At the DFT (PBEsol) level, the 16-formula-unit anatase TiO2 cell containing 1 substitutional Y_Ti and 1 interstitial Li_i (lowest-energy configuration found, zero stress, space group P1, axes of the ideal anatase cell with a ≤ b) (remark: the same calculation in r2SCAN+rVV10 missed its lab check; the cell is polar, so this may be a frozen ferroelectric's response) shows a soft-mode frequency along the a axis of 223 cm⁻¹, a b-axis soft-mode frequency of 219 cm⁻¹, a frequency of the soft mode polarized along c of 287 cm⁻¹, a soft-mode fraction of the ionic dielectric constant along a of 0.12, a fraction of the b-axis ionic permittivity due to the soft mode of 0.35 and a relative weight of the soft mode in the phonon part of the permittivity (E ∥ c) of 0.11.
At the PBEsol on HSE06 geometries level, B on C's site next to P on C's site in 4H-SiC (space group P63mc) (4H polytype, charge +1, spin 1/2, on the quasi-cubic site of C and the quasi-cubic site of C, about C1 symmetry, nucleus: Si with 2 C at 1.84 to 1.85 Å, 1 B at 1.93 Å and 1 P at 2.17 Å, 1.93 Å from the atom with the most spin) (remark: the isotropic part lacks core polarization) shows a ²⁹Si a_iso of -16.8 MHz and a ²⁹Si dipolar hyperfine coupling T (A∥ = a_iso + 2T) of -6.01 MHz.
According to r2SCAN+rVV10, a surface Ru atom (bonded to 9 Ru, and to N of the adsorbate; 1.2 Å below the adsorbate-free surface's top heavy atom) beside intact adsorbed NH on (0001) face of ruthenium with 25% of its hcp hollows filled by oxygen in a 2×2 superstructure (0.99 nm⁻² coverage) has a length of the shortest ruthenium–ruthenium bond of 2.59 angstrom, a maximum bond distance r_max(Ru–Ru) of 2.74 angstrom and a Ru–N bond length to the adsorbate of 1.99 angstrom.
At the RPBE//rev-vdW-DF2 level, Co(tmeda)(CH3)Cl* + H* → Co(tmeda)Cl* + CH4* over Co(0001) (tmeda: tetramethylethylenediamine) (remark: this method puts whole depositions too far uphill; a pose with a barely broken bond is lower) shows an energy change of the surface reaction, each species adsorbed on its own of -1.14 eV.
According to harmonic transition-state theory on optB88-vdW//rev-vdW-DF2, the dissociation step *SiH(CH3)3 → *SiH(CH3)2 + *CH3 on Cl/Ir(111) with 7.8 Cl atoms per nm² already on the surface (supercell area of 1.03 nm²) (remark: the same calculation in rev-vdW-DF2 missed its lab check on clean surfaces' barriers; the saddle has no imaginary mode on a rigid slab; the layer rearranges into a higher form than its reference, and a lower one may exist; the search may have missed a lower arrangement of the layer; the saddle is mainly another motion than the bond's breaking; may be too fast, as any rise to the separated fragments isn't counted) has a 200 °C forward rate constant, log10(k/s⁻¹) of -17.3, a 300 °C forward rate constant, log10(k/s⁻¹) of -12.5, a 400 °C forward rate constant, log10(k/s⁻¹) of -9.1 and a log10 of the reactive sticking probability at 300 °C, assuming no blocking by the layer of -24.5.
According to DD-PBE0, interstitial Cl in amorphous In2O3 (at a site where it rests at charge -1 as a chloride ion, with Cl bonded to In at 2.48 Å, In at 2.82 Å, Fermi level at the conduction band minimum, against ½Cl2) (remark: a learned potential made the glass; not checked against measurements; one site in one model) has a defect formation energy, q = -1 of -1.34 eV.
At the HSE06 hybrid DFT level, the Fe interstitial in α-Al2O3 (space group R-3c, rhombohedral) (μ_tot(q = +1) = 3 μB, μ_tot(q = 0) = 2 μB) (remark: such barriers missed their lab check, and real ones can be far lower) shows a classical electron trapping barrier from configuration-coordinate potential energy curves, defect charge +1 before capture of 0.01 eV and a Marcus activation energy for electron capture by the defect in charge state +1 of 0.00 eV.
According to binary-encounter-Bethe (BEB) theory on Hartree-Fock orbitals with an ωB97M-V threshold, gaseous CuO (name: copper monoxide) (remark: not checked against measurements) has a total ionization cross section at an incident electron energy of 10 eV of 0.0305 Å².
At the HSE06 hybrid DFT level, the Nb–Si complex (Nb_{Zr}–Si_{Zr}) in monoclinic O2Zr (charge 0, spin 1/2, about C1 symmetry, nucleus: Zr with 7 O at 2.03 to 2.36 Å, 3.5 Å from the atom with the most spin) (remark: hardly checked against measurements for such a metal; the isotropic part is numerically unsure by about 3 MHz; the isotropic part lacks core polarization) shows a zirconium-91 principal hyperfine coupling (smallest in magnitude) of -5.21 MHz, an intermediate-magnitude principal value of the ⁹¹Zr hyperfine tensor of -5.58 MHz and a largest-magnitude principal value of the ⁹¹Zr hyperfine tensor of -7.07 MHz.
At the LC-ωPBE-D3(BJ)/SMD//B3LYP-D4 level, the BF2-OSi(OH)3 + H3PO4 reaction in water (B–O cleavage, borosilicate glass cluster model) (associative attack at 1 molar etchant, with 3 more water molecules included explicitly) (remark: this method missed its lab check; rough, as its top isn't a saddle) shows a log₁₀(k_TST/s⁻¹) per bond (25 °C, [etchant] = 1 M) of -1.6.
At the HSE06 hybrid DFT level, Ce on Hf's site in HfZrO4 (space group P21) (an ordered alloy) (remark: this charge state isn't settled) shows a minimum Ce–O interatomic distance in charge state -3 of 2.24 angstrom and an off-centre displacement of the Ce atom at charge -3 of 0.25 angstrom.
At the HSE06-D3(BJ)//r2SCAN+rVV10 level, the reaction NH2* → NH* + H* (decomposition of an adsorbed fragment; the group's H moves to a surface C atom that is bonded to its site) at the two atoms of one dimer (C-NH2 and bare C) on otherwise H-covered 2×1 surface of diamond(001) (1.01 nm² supercell) (remark: not checked against measurements) shows a reaction energy (negative = exothermic) of -0.28 eV.
According to r2SCAN+rVV10, Gd-substituted polar orthorhombic HfO2 with Gd on 12.5% of cation sites and 3.12% of the O sites vacant to compensate it ((001) epitaxial film, biaxial strain of -2%, alloy modelled by one Hf28Gd4O62 SQS, spatially uniform switching by oxygen transit through the metal planes, via Pbcm) (remark: not checked against measurements) has a ferroelectric switching barrier of 187.4 meV per formula unit, a relative energy of the reversed state (initial state = 0, dopants not redistributed) of 27.0 meV per formula unit and a half the switched polarization along c of 70.2 μC cm⁻².
According to ωB97M-V/SMD//B3LYP-D4, the reaction Si(OH)3-Si(SiH3)3 + OH⁻ (Si-Si cleavage, aqueous, Si cluster model) (associative attack at 1 molar etchant, with 3 more water molecules included explicitly) (remark: this method missed its lab check) has an electronic energy of the exit-channel complex relative to the separated-reactant asymptote of -176.2 kJ/mol.
According to harmonic transition-state theory on rev-vdW-DF2, the reaction Ti(N(CH3)2)3(Cp)* + H* → Ti(N(CH3)2)3* + CpH* on Si-terminated C54-TiSi2(111) precovered with 13.2 H per nm² (supercell area of 1.82 nm²) (remark: this method missed its lab check on clean surfaces' barriers; the surface itself rearranges; the layer rearranges into a lower form than its reference; the layer has a lower arrangement that the search missed; the search may have missed a lower arrangement of the layer; may include a further rebuilding of the surface; the barrier may be too low, as DFT didn't follow the whole path; only an estimate, as no saddle converged; may be too fast, as any rise to the separated fragments isn't counted) has a log10 of the forward reaction rate per site in s⁻¹ at unit coverages and 200 °C of -3.2, a log10 of the forward reaction rate per site in s⁻¹ at unit coverages and 300 °C of -0.5 and a log10 of the forward reaction rate per site in s⁻¹ at unit coverages and 400 °C of 1.4.
According to LAK on r2SCAN geometries, a Ga atom (bonded to 6 O at 1.92 to 2.16 Å) in In-Ga-Zn oxide (amorphous, 1:2:1 metal atomic ratio) (quenched, defect-free, sample ID 8) (remark: such values missed their lab check; a learned potential made the glass) has a ⁷¹Ga NMR quadrupolar coupling parameter C_Q of -8.5 MHz.
According to r2SCAN ΔSCF on r2SCAN+rVV10 geometries, a Cl atom (bonded to 2 Hf of the surface) of reacted SiH3Cl (split into SiH3 (on O) and Cl (on Hf)) on clean monoclinic HfO2(-111) surface (0.76 nm⁻² coverage) (remark: its lab check passed, but had no case like this; other products may be lower) has a Cl 2p3/2 binding energy (referenced to the vacuum level of the adsorbate-free surface, calibrated to one measured line) of 203.41 eV.
At the CCSD(T)//ωB97X-D3(BJ) level, the gas-phase dissociative electron attachment e⁻ + La(NH2)(NMe2)2 → La(NH2)(NMe2)⁻ + NMe2 (remark: not checked against measurements) shows a thermodynamic threshold (T = 0 K) of 2.71 eV.
According to TASK on r2SCAN geometries, heavily silicon-doped AlAs (F-43m, 1.4×10²¹ dopant atoms/cm³ on 6.25% of the arsenic sites) (periodic dopants in charge state q = 0, undoped lattice parameters from r2SCAN, w/o SOC) (remark: the same calculation in HSE06 missed its lab check) has a calculated ΔEg on doping (host-like band edges) of -0.221 eV.
According to HSE06 on r2SCAN geometries, oxygen-doped GaAlAs2 (P-4m2) with [O_As] = 1.4×10²¹ cm⁻³ (6.25% of that sublattice) (ordered alloy, periodic array of neutral dopants, at the undoped r2SCAN lattice, site symmetry mm2, no spin-orbit coupling) (remark: not checked against measurements; another form is close in energy, and other methods may prefer it; one dopant per cell can't show mixed charge states) has a ratio of free-carrier concentration in the host bands to dopant concentration of 0.00.
At the rev-vdW-DF2 on r2SCAN+rVV10 geometries level, one nitrogen atom on free-standing monolayer hexagonal BN with a four-atom pore made by removing one B and its three neighbours (remark: r2SCAN+rVV10 missed the one such barrier measured; bonds of the sheet break open; changing places with one of the sheet's atoms may be far easier; partly strain, at r2SCAN+rVV10's lattice constant) shows a transition-state energy for permeation relative to the free atom of -6.37 eV, an energy of the penetration transition state referenced to ½ N2 of -1.26 eV and a ΔETS (permeation, pristine-sheet adatom reference) of -5.86 eV.
At the DFT-LDA level, C/O co-substituted wurtzite-type AlN with anion fractions x_C = 2.08% and x_O = 2.08% (mechanically free, Al48CN46O cell, homogeneous polarity inversion along the layered hexagonal pathway) (remark: not checked against measurements) shows a ferroelectric switching barrier of 181.3 meV per formula unit, a relative energy of the reversed state (initial state = 0, dopants not redistributed) of 0.0 meV per formula unit and a half the switched polarization along c of 130.7 μC cm⁻².
According to LAK on r2SCAN geometries, a Zn atom (bonded to 5 O; 3.20 Å from the defect) at an O vacancy holding one H (charge -1; as H on metal; the missing O was bonded to 2 In and 1 Zn; nearest metals In at 1.8 Å, In at 1.9 Å, Zn at 2.2 Å, Ga at 2.8 Å and Ga at 3.0 Å) in InGaZnO4 in the amorphous phase (remark: such values missed their lab check; a learned potential made the glass; the structure isn't a minimum in HSE06; it may ionize in a larger cell; metals trap two of the electrons, and in HSE06 such forms are almost never as stable as charge +1) has a ⁶⁷Zn NQCC (C_Q) of 25.5 MHz.
At the HSE06 ΔSCF level, a Si atom (bonded to 2 O at 1.64 to 1.69 Å, 1 C at 1.86 Å and 1 Si at 2.48 Å; 1.5 Å from the defect's centre; 0.6 Å into the amorphous SiO2 from the interface) at an O vacancy (charge 0; 1.7 Å into the amorphous SiO2 from the interface) in a stack of SiO2 on 4H-SiC(11-20) (remark: atoms' shifts narrowly missed their lab check; one small model of the interface; the frozen core made Si's shifts 12% too large in test molecules; includes this model's interface dipole) shows a Si 2p CLS vs. the mean BE inside defect-free 4H-SiC of 0.92 eV.
At the r2SCAN meta-GGA level, an O atom (bonded to 3 In and 1 Zn; 2.64 Å from the defect) at interstitial H (charge -1; as H on metal; nearest metals Zn at 1.6 Å, In at 1.8 Å, Zn at 2.4 Å, Zn at 2.9 Å and Zn at 3.1 Å) in amorphous In-Zn-O with In:Zn = 1:2 (remark: not checked against measurements; a learned potential made the glass; usually not the lowest form at this charge; without the cell's charged background, about 0.2 eV higher per unit of positive charge; with the core hole its sign may differ) shows a ΔEB(O 1s, initial state) with respect to the pristine-film O average of -0.02 eV and an initial-state O 1s core-level binding energy shift relative to the same atom in the defect-free structure of -0.26 eV.
According to r2SCAN+rVV10, the reaction Ga-O-H* + ZrCl4 → Ga-O-ZrCl3* + HCl (next cycle's ligand exchange; following O-H* + GaMe3 → O-GaMe2* + CH4 and then O-GaMe2* + H2O → O-GaMe(OH)* + CH4 and then O-GaMe(OH)* + H2O → O-Ga(OH)2* + CH4; the grafted Ga is bonded to one O and one OH of the surface) on (101) surface of α-cristobalite SiO2 with 4.9 Q³ silanols per nm² (cell area 1.63 nm²) (remark: the starting surface has a lower form) has a TS bond length of the new H-Cl bond of 1.30 angstrom, a TS bond length of the new Zr-O bond of 1.97 angstrom, a saddle-point distance R(O···H) of the bond broken in the reaction of 1.95 angstrom and a saddle-point distance R(Zr···Cl) of the bond broken in the reaction of 2.96 angstrom.
According to HSE06 hybrid DFT, vacancy–substitutional complex V_Se–Al_W in a freestanding 2H-WSe2 sheet (remark: a lower bound, as the guest's own compounds aren't counted; not checked against measurements) has a neutral defect formation energy (W-rich, Al from fcc Al) of 3.43 eV and a neutral defect formation energy (Se-rich, Al from fcc Al) of 2.46 eV.
According to r2SCAN meta-GGA, a Zn atom (bonded to 5 O; 3.40 Å from the defect) at an O vacancy (charge 0; the missing O was bonded to 1 In and 2 Zn; nearest metals Zn at 1.2 Å, In at 1.8 Å, Zn at 2.5 Å, Zn at 3.3 Å and Zn at 3.3 Å) in In-Ga-Zn oxide (amorphous, 2:1:3 metal atomic ratio) (remark: such values missed their lab check; a learned potential made the glass) has a ⁶⁷Zn NQCC (C_Q) of -6.3 MHz and a ηQ of 0.51.
According to DFT-LDA, Be-substituted polar orthorhombic HfO2 with Be on 3.12% of cation sites and 1.56% of the O sites vacant to compensate it (-2% biaxial strain relative to the polar phase's (001) plane, lowest-energy orientation for this phase, one Hf31BeO63 SQS cell) (remark: not checked against measurements) has a calculated Eg (counting any defect levels) of 3.74 eV.
According to RPBE//rev-vdW-DF2, the reaction SiHN(C(CH3)(NCH(CH3)2))(CH(CH3)2)* → iPr-amd* + SiH* on Co/Si-terminated CoSi2(110) (iPr-amd: N,N'-diisopropylacetamidinate) (remark: the barrier may be too low, as DFT didn't follow the whole path) has a forward barrier Ea,fwd, referenced to the adsorbed reactant of 0.33 eV.
At the PBEsol ΔSCF on r2SCAN+rVV10 geometries level, an F atom (in F5W; bonded to W; F-W 1.90 Å) of the adsorbed product of the step WF6 → WF5* + F* on clean Al(111) (0.91 nm⁻² coverage) (remark: not checked against measurements; the product may have lower forms) shows a F 1s BE shift (after adding the work function of the surface without adsorbates, reference: F attached to W in WF6 vapor) of -5.91 eV.
According to r2SCAN molecular dynamics, one impact of a neutral 50 eV Ar atom on (0001)-oriented beta-Si3N4 with 6.0 OH plus 6.0 NH per nm² of surface (incident along the normal, aimed at a point 0.1 Å from the highest Si atom, on a line that passes 0.96 Å from O 1.2 Å above the top and 1.84 Å from H 1.1 Å above the top, slab at 0 K, at the moment of the greatest force on the projectile) (remark: one trajectory, not a mean) has a total force on the impinging particle of 46.4 eV/Å, a rNN(projectile–Si) of 1.51 angstrom, a signed depth of the projectile from the uppermost host atom (positive downward) of -1.12 angstrom and a kinetic energy carried by the projectile of 11.26 eV.